Compound, Symmetry, Case, Theory, Remark, Result
MgTaN2, R-3m, -, r2SCAN+D3(BJ), -, electronic density of states near the Fermi level (within about 0.2 eV) 0.249 states/eV per atom; ⟨v_F⟩ 6.963 10⁵ m/s
WZrTiN3, P-6, -, AM05, -, electronic density of states near the Fermi level (within about 0.2 eV) 0.530 states/eV per atom
Ti2Co, I4/mmm, at 8 GPa, HSE06, -, electronic density of states near the Fermi level (within about 0.2 eV) 0.524 states/eV per atom; spin polarization around the Fermi energy 11.61 %; highest spin magnetic moment among all atomic sites 1.575 Bohr magnetons
Ru2MoWTa4, Amm2, -, AM05, -, electronic density of states near the Fermi level (within about 0.2 eV) 0.337 states/eV per atom
AlZnAgSc, F-43m, -, r2SCAN+rVV10, "doubtful: the average over energy may be far from the value at the Fermi level itself, and can even change the other way", electronic density of states near the Fermi level (within about 0.2 eV) 0.282 states/eV per atom
Ga3InPSb3, Cm, -, HSE06, -, electronic density of states near the Fermi level (within about 0.2 eV) 0.359 states/eV per atom
Sc2HfNbGe2, P-4m2, -, HSE06, -, electronic density of states near the Fermi level (within about 0.2 eV) 0.498 states/eV per atom; G_H 61.58 GPa; polycrystalline Young's modulus (Hill) 156.3 GPa; elastic stiffness constant C11 159.1 GPa; elastic stiffness constant C12 107.9 GPa; elastic stiffness constant C13 62.14 GPa
Pd3Mo, R-3m, +4.5% shear strain between [1-100] and [11-20], AM05, -, electronic density of states near the Fermi level (within about 0.2 eV) 1.014 states/eV per atom; ⟨v_F⟩ 3.920 10⁵ m/s
GaNiMg, I4mm, -, HISS, -, electronic density of states near the Fermi level (within about 0.2 eV) 0.252 states/eV per atom; ⟨v_F⟩ 9.162 10⁵ m/s; G_H 55.73 GPa; polycrystalline Young's modulus (Hill) 137.2 GPa; elastic stiffness constant C11 146.3 GPa; elastic stiffness constant C12 73.92 GPa
ordered Ti0.25Zr0.75, P4/mmm, on the lattice of TiTa3, HSE06, -, electronic density of states near the Fermi level (within about 0.2 eV) 1.086 states/eV per atom; ⟨v_F⟩ 4.310 10⁵ m/s
FeV2, Cmcm, -, optB88-vdW, -, electronic density of states near the Fermi level (within about 0.2 eV) 1.067 states/eV per atom
In5PAs2Sb2, C2/m, +4.5% shear strain between [001] and [010], r2SCAN, -, electronic density of states near the Fermi level (within about 0.2 eV) 0.463 states/eV per atom; energy difference ΔE with respect to the unstrained lattice 4.494 meV atom⁻¹; τ_shear 1.336 GPa
MoIr5, Cmmm, at 4 GPa, AM05, -, electronic density of states near the Fermi level (within about 0.2 eV) 0.724 states/eV per atom
AlAgCsF6, C2, -, HSE06, -, electronic density of states near the Fermi level (within about 0.2 eV) 0.544 states/eV per atom
L12 TiIr3, Pm-3m, -1% biaxial strain in the (001) plane, r2SCAN, -, electronic density of states near the Fermi level (within about 0.2 eV) 0.625 states/eV per atom; ⟨v_F⟩ 5.075 10⁵ m/s; energy difference ΔE with respect to the unstrained lattice 4.430 meV atom⁻¹; mean in-plane stress (negative in compression) -4.984 GPa
ordered Si0.5Ge0.375Sn0.125, R3m, -, rev-vdW-DF2, -, electronic density of states near the Fermi level (within about 0.2 eV) 0.081 states/eV per atom
SnPd3, Pmmn, on the lattice of Ag3Sn, PBEsol, -, electronic density of states near the Fermi level (within about 0.2 eV) 0.451 states/eV per atom
ordered Ta0.5Nb0.5, Cmme, -, PBEsol, -, electronic density of states near the Fermi level (within about 0.2 eV) 1.433 states/eV per atom; ⟨v_F⟩ 4.439 10⁵ m/s; orientationally averaged unscreened plasma frequency 8.371 eV; direction-averaged resistivity scaling figure of merit (ρ_0λ) 4.375 10⁻¹⁶ Ω m²
Al3ZnMg3Ge2, P-62m, -, optB88-vdW, -, electronic density of states near the Fermi level (within about 0.2 eV) 0.250 states/eV per atom
TaLu3N4, Cmmm, -, optB88-vdW, -, electronic density of states near the Fermi level (within about 0.2 eV) 0.223 states/eV per atom
Ga3Ru2Y, P6/mmm, -, PBEsol, -, electronic density of states near the Fermi level (within about 0.2 eV) 1.044 states/eV per atom; G_H 58.53 GPa; polycrystalline Young's modulus (Hill) 154.7 GPa; elastic stiffness constant C11 190.4 GPa; elastic stiffness constant C12 95.68 GPa; elastic stiffness constant C13 118.1 GPa
ZrPtSe3Te, P3m1, on the lattice of HfZrSe3Te, r2SCAN+rVV10, -, electronic density of states near the Fermi level (within about 0.2 eV) 0.125 states/eV per atom
CuRhTa2, P4/mmm, -, PBEsol, -, electronic density of states near the Fermi level (within about 0.2 eV) 0.970 states/eV per atom; ⟨v_F⟩ 3.961 10⁵ m/s; orientationally averaged unscreened plasma frequency 6.290 eV; intraband plasma frequency ω_p (E ∥ ab) 6.584 eV; c-axis Drude plasma frequency 5.657 eV; direction-averaged resistivity scaling figure of merit (ρ_0λ) 6.480 10⁻¹⁶ Ω m²
PdBaSbO6, P312, -, rMS-RPBEl, -, electronic density of states near the Fermi level (within about 0.2 eV) 0.788 states/eV per atom
Tl4GeBi2S, I-42m, -, r2SCAN, -, electronic density of states near the Fermi level (within about 0.2 eV) 0.179 states/eV per atom
Ag3Mg, P63/mmc, on the lattice of PdAg3, LAK, -, electronic density of states near the Fermi level (within about 0.2 eV) 0.241 states/eV per atom
HfB, Cmcm, on the lattice of NbB, rSCAN, -, electronic density of states near the Fermi level (within about 0.2 eV) 0.521 states/eV per atom; ⟨v_F⟩ 4.396 10⁵ m/s
CrTi5, P4/mmm, -, r2SCAN, -, electronic density of states near the Fermi level (within about 0.2 eV) 1.639 states/eV per atom
Pt2Mo-type Ni2V, -, -, TM, -, electronic density of states near the Fermi level (within about 0.2 eV) 0.840 states/eV per atom; ⟨v_F⟩ 3.529 10⁵ m/s; orientationally averaged unscreened plasma frequency 5.360 eV; direction-averaged resistivity scaling figure of merit (ρ_0λ) 6.801 10⁻¹⁶ Ω m²
A15 PtTa3, -, -, WC, -, electronic density of states near the Fermi level (within about 0.2 eV) 1.223 states/eV per atom
ScAg5, F-43m, -, PBEsol, -, electronic density of states near the Fermi level (within about 0.2 eV) 0.608 states/eV per atom; G_H 33.32 GPa; polycrystalline Young's modulus (Hill) 90.59 GPa; elastic stiffness constant C11 142.7 GPa; elastic stiffness constant C12 89.88 GPa; elastic stiffness constant C44 38.93 GPa
NiS2, Pnnm, -, OFR2, -, electronic density of states near the Fermi level (within about 0.2 eV) 0.759 states/eV per atom